According to r2SCAN, amorphous-phase NbN (without spin) (remark: a learned potential made the glass) has a mean QTAIM (Bader) charge of N of -1.64 e and a mean QTAIM (Bader) charge of Nb of 1.64 e.